First-principles data

Cs₃LuCl₃Br₃ [R3m] | PBE | V/N: 44.7 Å^3/atom
BaFe₂OS₂ [Pmmn] | SevenNet-0 (machine-learned potential) | V/N: 22.7 Å^3/atom